Computed values

| formula | case | theory | remark | result |
|---|---|---|---|---|
| α-cristobalite SiO$_{2}$(101) with 4.9 single Si-OH groups per nm² | reaction O-AlMeCl* + OH → O-AlCl(OH)* + Me (ligand's substitution by a radical; following O-H* + AlMe2Cl → O-AlMeCl* + CH4; the grafted Al is bonded to one O and one OH of the surface), 1.63 nm² cell | r2SCAN+rVV10 | not checked against measurements; a barrierless path may exist; the saddle may be that of another motion; the surface has already gained unpaired spins | transition-state energy relative to the adsorbed state 0.16 eV |
| Ge(100)-(2×1):H with one H per dimer atom | etch step (*Ge)2(*GeH)GeF + HF(g) + H2O(g) → (*Ge)2GeF2 + *GeH2 + H2O(g) (HF breaking the Ge-Ge dimer bond, with H2O as the proton's relay), 1.28 nm² cell | RPBE//r2SCAN+rVV10 | r2SCAN+rVV10 missed its lab check on barriers | intrinsic activation barrier (referenced to the adsorbed reactants) 1.36 eV |
| 3C-SiC(001)-2×1 with H on all other surface sites | reaction F* + H* → HF(g) (recombinative desorption) at the two atoms of one dimer (Si-F and Si-H), 1.52 nm² cell | RPBE//r2SCAN+rVV10 | r2SCAN+rVV10 missed its lab check on barriers; no saddle was found | barrier height 3.64 eV |
| β-Si$_{3}$N$_{4}$(0001) surface with 6.0 NH$_{2}$ groups and 6.0 NH groups per nm² | etch step (*N)2(*NH)Si(OH) + H2O(g) + NH3(g) → (*N)(*NH)Si(OH)2 + *NH + NH3(g) (H2O breaking the Si-N back bond (to *N), with NH3 as the proton's relay), 1.50 nm² cell | rev-vdW-DF2//r2SCAN+rVV10 | r2SCAN+rVV10 missed its lab check on barriers | intrinsic activation barrier (referenced to the adsorbed reactants) 2.27 eV; ΔE‡ measured from the separated reactants 1.36 eV; energy barrier for the back reaction from the adsorbed product complex 0.61 eV; ΔE$_{overall}$ (maximum of later-state minus earlier-state energy, incl. desorption) 2.27 eV |
| Si$_{0.5}$Ge$_{0.5}$(100)(2×1) with one Cl per dimer atom | etch step (*Ge)(*Si)(*SiCl)GeCl + Cl(g) → (*Ge)(*SiCl)GeCl2 + *Si• (Cl• breaking the Ge-Si back bond, from the Ge side), at a site where one Ge atom starts bonded to Cl at 2.16, Si at 2.41, Si at 2.47, Ge at 2.44 Å, 1.22 nm² cell | RPBE//r2SCAN+rVV10 | r2SCAN+rVV10 missed its lab check on barriers; its electronic state is in doubt; one random arrangement of the alloy; other bonds change too; semilocal DFT tends to lower or remove radicals' barriers; the saddle may be that of another motion | ΔE‡ relative to the adsorbed state 0.31 eV; barrier for the reverse step, starting from an intermediate 1.03 eV; overall energy barrier (largest energy rise from any state to any later state) 0.31 eV |
| uncovered (10$\bar{1}$0) face of ZnO in the wurtzite structure | reaction GaMe3 → GaMe2* + Me* (dissociative adsorption), 1.34 nm² cell | r2SCAN+rVV10 | this method missed its lab check on barriers; a lower path may exist | transition-state energy relative to the adsorbed state 0.49 eV; apparent barrier referenced to separated reactants -1.29 eV; reverse activation energy 0.56 eV |
| Si(110), with one H on each top Si atom | etch step (*Si)(*SiH)Si(OH)2 + H2O(g) + H2O(g) → (*Si)Si(OH)3 + *SiH2 + H2O(g) (H2O breaking the Si-Si chain bond, with a second H2O as the proton's relay; once the site has reacted with 1 H2O), 1.25 nm² cell | RPBE//r2SCAN+rVV10 | r2SCAN+rVV10 missed its lab check on barriers | intrinsic activation barrier (referenced to the adsorbed reactants) 2.33 eV; ΔE‡ measured from the separated reactants 1.91 eV; energy barrier for the back reaction from the adsorbed product complex 1.37 eV |
| uncovered Pt(111) surface | reaction SiH4 → SiH3* + H* (dissociative adsorption), 1.07 nm² cell | r2SCAN+rVV10 | this method missed its lab check on barriers; no saddle was found | activation energy from the start of the reaction path 0.00 eV |
| fluorinated monoclinic HfO2(-111), with 18.3 F per nm² | etch step HCl(g) → Cl (on 1 Hf) + H (on 1 O), with the surface's Hf-F and Hf-F formed, and O-Hf and Hf-F parted (HCl splitting its H-Cl bond, starting over Hf and O), 1.31 nm² cell | ωB97M-V//r2SCAN+rVV10 | not checked against measurements; a higher saddle may lie on the way; the saddle covers only a later part of the step; the surface is metastable, as it has a lower form | ΔE‡ relative to the adsorbed state 1.09 eV; energy of the TS referenced to the separated reactants 0.72 eV; overall energy barrier (largest energy rise from any state to any later state) 1.09 eV |
| pristine GaSb(110) | etch step *SbH2 + *SbH → *Sb + SbH3(g) (SbH3 forming from SbH2 and a neighbouring SbH; once the site has reacted with 3 HCl), 1.58 nm² cell | RPBE//r2SCAN+rVV10 | not checked against measurements; the initial surface may have a lower form; the path doesn't form the gaseous product | ΔE‡ 1.29 eV |
| TiN(100) clean surface | reaction W(NtBu)2(NMe2)2 → W(NtBu)2(NMe2)* + NMe2* (dissociative adsorption), 1.16 nm² cell | rev-vdW-DF2//r2SCAN+rVV10 | r2SCAN+rVV10 missed its lab check on barriers; a lower path may exist; crowded by its periodic images | transition-state energy relative to the adsorbed state 1.00 eV; apparent barrier referenced to separated reactants -1.71 eV; reverse activation energy 0.24 eV; overall activation energy, largest rise from any state to a later one 1.00 eV |
| bare amorphous Al2O3 | etch step *OH + *OH → *O + H2O(g) (H2O forming from OH and a neighbouring OH; once the site has reacted with 2 HF), at a site with one O that starts bonded to H at 0.97, Al at 1.86 and Al at 1.87 Å, whose 0.97 Å bond breaks, 1.11 nm² cell | HSE06-D3(BJ)//r2SCAN+rVV10 | not checked against measurements; one patch of a glass that a learned potential made; the initial surface may have a lower form | ΔE‡ 1.45 eV; energy barrier for the back reaction from the adsorbed product complex 0.23 eV |
| defective α-AlF$_{3}$(01$\bar{1}$2) surface with one AlF$_{3}$ added as an ad-unit | ligand transfer F* + TiCl4 → Cl* + TiFCl3, which hands Cl to the added Al atom (originally bonded to 5 F; already with 1 Cl in place of as many F), 1.92 nm² cell | ωB97M-V//r2SCAN+rVV10 | r2SCAN+rVV10 missed its lab check on barriers; a higher saddle may lie on the way; a lower path may exist; the barrier may be largely the molecule's release from another site | ΔE‡ relative to the adsorbed state 1.75 eV; energy of the TS referenced to the separated reactants 0.15 eV; energy barrier of the back reaction from the adsorbed products 1.67 eV; max_(i<j) (E$_{j}$ − E$_{i}$) along the reaction path, including desorption 1.88 eV |
| amorphous LaAlO$_{3}$ network | reaction Al-O + NH3 → Al-NH2 + H-O of one molecule with one Al-O bond, at one 1.81 Å bond picked as typical, with the attacked Al bonded to 4 O, and the leaving O to 2 Al and 2 La at angles of 94°, 97° and 158° to the bond | r2SCAN on r2SCAN+rVV10 geometries | barely checked against measurements; a learned potential made the glass; other bonds change too; probably about 0.2 eV too low, to judge by coupled cluster on molecules; the search is unsure in glasses with a metal; includes the molecule's move from another atom, where it may react more easily; the attacked bond doesn't fully break | activation barrier ΔE‡ referenced to the molecule's most stable precursor state at the bond 1.66 eV |